{"compound": "LuAsS2", "space_group": "Cm", "method": "PET-MAD-S 1.6+D3(BJ) (machine-learned potential)", "bulk elastic modulus [GPa]": 37}